Calculated properties

crystal & case & theory & remark & result \\
\hline
clean (100) surface of TiN & full inhibitor layer of 2,2,6,6-tetramethyl-3,5-heptanedione (enol) (bound by Hthd → C11H19O2* + ½ H2), A = 1.78 nm², θ = 1.7 molecules nm⁻² & RPBE//r²SCAN+rVV10 & r2SCAN+rVV10 missed its lab check on layers' densities and losses & average energy change of the reaction per molecule -0.17 eV \\
a-HfO$_2$ slab with 6.7 surface OH per nm² & reaction O-H* + HfCl4 → O-HfCl3* + HCl at a full inhibitor layer of imidazole (bound by imidazole + OH* → C3H3N2* + H2O; 3.3 per nm²), 1.19 nm² of surface per supercell & rev-vdW-DF2//r²SCAN+rVV10 & not checked against measurements; an unconfirmed saddle; one patch of a glass that a learned potential made & apparent barrier (transition state vs. separated reactants) -0.64 eV; activation energy from the adsorbed state 1.28 eV; TS energy on the inhibited surface relative to that on the uninhibited surface, each at its best site 0.68 eV \\